cubic ZnS (F-43m) with Ga at 3.12% of the Zn positions and a dopant density of 8.0 × 10²⁰ /cm³ (without spin-orbit coupling, periodic arrangement of neutral dopant atoms, undoped bulk r2SCAN cell dimensions) was studied in LAK on r²SCAN geometries (remark: not checked against measurements; one dopant per cell can't show mixed charge states), where its free carriers per dopant in the host bands equals 0.00.
Within TASK on r²SCAN geometries, InSb (F-43m) with Ga replacing 3.12% of the In atoms (4.5×10²⁰ cm⁻³) (periodically arranged neutral impurities, cell dimensions from r2SCAN+rVV10 for the undoped crystal, no spin-orbit interaction) (remark: not checked against measurements) is found to have a free carriers per dopant in the host bands of 0.00.
Mo-doped MgZnO2 (Pmc2₁), 12.5% Mo_Mg, 2.6×10²¹ cm⁻³ (ordered alloy, periodic array of neutral dopants, at the undoped r2SCAN lattice, site symmetry 1, no spin-orbit coupling) was studied in r2SCAN meta-GGA (remark: not checked against measurements; the host is distorted throughout the cell; another form is close in energy, and other methods may prefer it; one dopant per cell can't show mixed charge states), where its free carriers per dopant in the host bands equals 0.00.
Within LAK on r²SCAN geometries, ZnO (hexagonal, P63mc) with 6.25% Ge occupancy on the Zn site (2.6×10²¹ cm⁻³) (neutral dopant array, unrelaxed cell (undoped r2SCAN lattice), site symmetry m, SOC off) (remark: not checked against measurements; one dopant per cell can't show mixed charge states) is found to have a free carriers per dopant in the host bands of 0.00.
cubic BN (F-43m) with a 1.56% Si fraction on the N sublattice (1.3×10²¹ cm⁻³) (periodic dopant array, charge state q = 0, cell fixed to the undoped r2SCAN lattice, local symmetry 3m, no SOC) was studied in LAK on r²SCAN geometries (remark: not checked against measurements; another form is close in energy, and other methods may prefer it; one dopant per cell can't show mixed charge states), where its free carriers per dopant in the host bands equals 0.00.
2H-MoTe2 (space group P63/mmc) with Sn replacing 4.17% of the Mo atoms (5.4×10²⁰ cm⁻³) (layered bulk, periodic dopants (q = 0), undoped r2SCAN+rVV10 cell, w/o SOC) was studied in LAK on r²SCAN+rVV10 geometries (remark: not checked against measurements; one dopant per cell can't show mixed charge states), where its free carriers per dopant in the host bands equals 0.00.
2H-WS2 (space group P63/mmc) with Te replacing 2.08% of the S atoms (7.7×10²⁰ cm⁻³) (layered bulk, periodic dopants (q = 0), undoped r2SCAN+rVV10 cell, w/o SOC) was studied in TASK on r²SCAN+rVV10 geometries (remark: not checked against measurements), where its free carriers per dopant in the host bands equals 0.00.
diamond (Fd-3m) with Tl on 1.56% of the C sites (2.8×10²¹ cm⁻³) (periodic array of neutral dopants, at the undoped r2SCAN lattice, no spin-orbit coupling) was studied in HSE06 on r²SCAN geometries (remark: not checked against measurements; one dopant per cell can't show mixed charge states), where its free carriers per dopant in the host bands equals 0.00.
anatase TiO2 (I41/amd) with Ge/(Ge+Ti) = 1.56% (4.6×10²⁰ cm⁻³) (without spin-orbit coupling, periodic arrangement of neutral dopant atoms, undoped bulk r2SCAN cell dimensions) was studied in r2SCAN meta-GGA (remark: not checked against measurements), where its free carriers per dopant in the host bands equals 0.00.
AlN (hexagonal, P63mc) with 2.78% Si occupancy on the Al site (1.3×10²¹ cm⁻³) (neutral dopant array, unrelaxed cell (undoped r2SCAN lattice), site symmetry m, SOC off) was studied in HSE06 on r²SCAN geometries (remark: not checked against measurements; another form is close in energy, and other methods may prefer it; one dopant per cell can't show mixed charge states), where its free carriers per dopant in the host bands equals 0.00.
MgZnO2 (Pmc21) with Mo on 12.5% of the Zn sites (2.6×10²¹ cm⁻³) (ordered alloy, periodic array of neutral dopants, at the undoped r2SCAN lattice, site symmetry m, no spin-orbit coupling) was studied in LAK on r²SCAN geometries (remark: not checked against measurements; the host is distorted throughout the cell; another form is close in energy, and other methods may prefer it; one dopant per cell can't show mixed charge states), where its free carriers per dopant in the host bands equals 0.00.
InAs (F-43m) with Tl on 1.56% of the In sites (2.8×10²⁰ cm⁻³) (periodic array of neutral dopants, at the undoped r2SCAN+rVV10 lattice, no spin-orbit coupling) was studied in TASK on r²SCAN geometries (remark: not checked against measurements), where its free carriers per dopant in the host bands equals 0.00.
ZnO (P63mc) with Ca on 1.39% of the Zn sites (5.9×10²⁰ cm⁻³) (periodic array of neutral dopants, at the undoped r2SCAN lattice, no spin-orbit coupling) was studied in TASK on r²SCAN geometries (remark: not checked against measurements), where its free carriers per dopant in the host bands equals 0.00.
Within LAK on r²SCAN geometries, Mo_Ga-doped α-Ga2O3 (R-3c) at 6.25% Ga-site occupancy (2.6×10^21 cm^-3) (without spin-orbit coupling, periodic arrangement of neutral dopant atoms, undoped bulk r2SCAN cell dimensions) (remark: not checked against measurements; one dopant per cell can't show mixed charge states) is found to have a free carriers per dopant in the host bands of 0.00.
Si3Ge (P-4m2) at a substitutional Pb doping level of 1.5×10²¹/cm³ (4.17% of Si positions) (ordered alloy, periodic neutral dopants, site beside 2 Si and 2 Ge, undoped r2SCAN lattice, site symmetry mm2, no SOC) was studied in LAK on r²SCAN geometries (remark: not checked against measurements; another form is close in energy, and other methods may prefer it), where its free carriers per dopant in the host bands equals 0.00.
AlN (hexagonal, P63mc) with 2.78% Sc occupancy on the Al site (1.3×10²¹ cm⁻³) (without spin-orbit coupling, periodic arrangement of neutral dopant atoms, undoped bulk r2SCAN cell dimensions) was studied in TASK on r²SCAN geometries (remark: not checked against measurements), where its free carriers per dopant in the host bands equals 0.00.
rhombohedral InGaZnO4 (R3m) with Lu substituting for 11.1% of the Ga (1.4×10²¹ dopants per cm³) (Ga and Zn on separate crystal planes, periodically arranged neutral dopants, cell fixed to the undoped r2SCAN one, spin-orbit interaction omitted) was studied in HSE06 on r²SCAN geometries (remark: not checked against measurements), where its free carriers per dopant in the host bands equals 0.00, its calculated undoped host band gap equals 2.995 eV and its calculated lowest unoccupied minus highest occupied band energy in the doped supercell over the k-point set equals 3.094 eV.
Within r2SCAN meta-GGA, rutile GeO2 (P42/mnm) doped with Sn on 2.08% of the Ge sites (7.5×10²⁰ cm⁻³) (without spin-orbit coupling, periodic arrangement of neutral dopant atoms, undoped bulk r2SCAN cell dimensions) (remark: not checked against measurements) is found to have a free carriers per dopant in the host bands of 0.00.
2H-MoS2 (space group P63/mmc) with Cl replacing 2.08% of the S atoms (7.7×10²⁰ cm⁻³) (bulk layered crystal, periodic neutral dopants, undoped r2SCAN+rVV10 lattice, site symmetry m, no SOC) was studied in HSE06 on r²SCAN+rVV10 geometries (remark: not checked against measurements; another form is close in energy, and other methods may prefer it; one dopant per cell can't show mixed charge states), where its free carriers per dopant in the host bands equals 0.00.
MgZnO2 (Pmc21) with Ge on 6.25% of the Mg sites (1.3×10²¹ cm⁻³) (ordered alloy, periodic array of neutral dopants, at the undoped r2SCAN lattice, no spin-orbit coupling) was studied in r2SCAN meta-GGA (remark: not checked against measurements; one dopant per cell can't show mixed charge states), where its free carriers per dopant in the host bands equals 0.00.
a 3C-SiC crystal (F-43m) with 1.5×10²¹ vanadium atoms per cubic centimeter incorporated on 3.12% of its silicon sites (periodic dopant array, charge state q = 0, cell fixed to the undoped r2SCAN lattice, local symmetry -42m, no SOC) was studied in HSE06 on r²SCAN geometries (remark: not checked against measurements; another form is close in energy, and other methods may prefer it; one dopant per cell can't show mixed charge states), where its free carriers per dopant in the host bands equals 0.00.
Within HSE06 on r²SCAN geometries, Pb-doped Si3Ge (P-4m2, 2.08% of Si sites substituted, 7.5×10²⁰ cm⁻³) (ordered alloy, periodic neutral dopants, site beside 2 Si and 2 Ge, undoped r2SCAN lattice, site symmetry mm2, no SOC) (remark: not checked against measurements; another form is close in energy, and other methods may prefer it) is found to have a free carriers per dopant in the host bands of 0.00 and a calculated lowest unoccupied minus highest occupied band energy in the doped supercell over the k-point set of 0.847 eV.
rutile GeO2 (P42/mnm) containing 1.5×10²¹ cm⁻³ substitutional Si on Ge sites (4.17% site fraction) (without spin-orbit coupling, periodic arrangement of neutral dopant atoms, undoped bulk r2SCAN cell dimensions) was studied in r2SCAN meta-GGA (remark: not checked against measurements), where its free carriers per dopant in the host bands equals 0.00.
Within HSE06 on r²SCAN geometries, AlN (hexagonal, P63mc) with 2.78% In occupancy on the Al site (1.3×10²¹ cm⁻³) (without spin-orbit coupling, periodic arrangement of neutral dopant atoms, undoped bulk r2SCAN cell dimensions) (remark: not checked against measurements) is found to have a free carriers per dopant in the host bands of 0.00, a calculated undoped host band gap of 5.582 eV and a calculated lowest unoccupied minus highest occupied band energy in the doped supercell over the k-point set of 5.380 eV.
Within HSE06 on r²SCAN geometries, Zn-substituted 4H-SiC (P63mc, 2.78% of C atoms replaced, dopant density 1.3×10²¹ cm⁻³) (neutral impurity under periodic boundary conditions, hexagonal-layer site surrounded by 4 Si, site-symmetry group 3m, cell held at the undoped r2SCAN lattice, without spin-orbit coupling) (remark: not checked against measurements; another form is close in energy, and other methods may prefer it; one dopant per cell can't show mixed charge states) is found to have a free carriers per dopant in the host bands of 0.00.
Within HSE06 on r²SCAN geometries, β-phase Ga2O3 (C2/m) at a doping level of 1.6×10²¹ cm⁻³ (Se substituting for 4.17% of the Ga atoms) (neutral impurity under periodic boundary conditions, site surrounded by 4 O, site-symmetry group m (C_s), cell held at the undoped r2SCAN lattice, without spin-orbit coupling) (remark: not checked against measurements; another form is close in energy, and other methods may prefer it; one dopant per cell can't show mixed charge states) is found to have a free carriers per dopant in the host bands of 0.00.
Within r2SCAN meta-GGA, Si (Fd-3m) with O on 3.12% of the Si sites (1.5×10²¹ cm⁻³) (periodic array of neutral dopants, at the undoped r2SCAN lattice, site symmetry mm2, no spin-orbit coupling) (remark: not checked against measurements; the host is distorted throughout the cell; one dopant per cell can't show mixed charge states) is found to have a free carriers per dopant in the host bands of 0.00.
Mo_Sn-doped Zn2SnO4 (P4122) at 6.25% Sn-site occupancy, 7.7×10²⁰ cm⁻³ (without spin-orbit coupling, periodic arrangement of neutral dopant atoms, undoped bulk r2SCAN cell dimensions) was studied in TASK on r²SCAN geometries (remark: not checked against measurements; one dopant per cell can't show mixed charge states), where its free carriers per dopant in the host bands equals 0.00.
Si_Sn-doped Zn2SnO4 (P4122) at 6.25% Sn-site occupancy, 7.7×10²⁰ cm⁻³ (without spin-orbit coupling, periodic arrangement of neutral dopant atoms, undoped bulk r2SCAN cell dimensions) was studied in r2SCAN meta-GGA (remark: not checked against measurements), where its free carriers per dopant in the host bands equals 0.00.
Within r2SCAN meta-GGA, 4H-SiC (P63mc) with Zn on 1.56% of the Si sites (7.6×10²⁰ cm⁻³) (periodic array of neutral dopants, site beside 4 C (hexagonal), at the undoped r2SCAN lattice, site symmetry 3m, no spin-orbit coupling) (remark: not checked against measurements; another form is close in energy, and other methods may prefer it; one dopant per cell can't show mixed charge states) is found to have a free carriers per dopant in the host bands of 0.00.
Within LAK on r²SCAN geometries, N-doped InAs (F-43m, 6.25% of As sites substituted, 1.1×10²¹ cm⁻³) (periodically arranged neutral impurities, cell dimensions from r2SCAN+rVV10 for the undoped crystal, no spin-orbit interaction) (remark: not checked against measurements) is found to have a free carriers per dopant in the host bands of 0.00.